Simulation summary

Ge4Ni6Sc [P-6m2, no. 187], Ga substituting for Ge (9-fold site), 1 in every 12 substituted by HSE03 → D(E) averaged from about 0.4 eV below to about 0.4 eV above EF 0.382 states/eV per atom